Calculated properties

Task: estimate the DFT-LDA result for Fe2MoB4 in Immm ((100) biaxial strain, ε = +0.75%).
Answer: magnetic moment per atom 0.20 μ_B/atom